Computed values

[r2SCAN meta-GGA] ZnTe in F-43m, Ge on Te's site, charge -2: Ge self-force constant (same in all directions) = 11.3 eV/Å²